Simulation summary

Q: What does r2SCAN meta-GGA give for the (V$_{Hf}$ + H$_{i}$) complex in hafnium oxide (HfO$_2$) (space group Pca2$_1$) (C1 geometry, q = -3)?
A: The bond length r(H–O) in the defect centre is 0.968 angstrom, the H...O separation between the hydrogen of the defect and the closest acceptor it points towards is 2.322 angstrom and the total spin magnetic moment is 0 μ_B.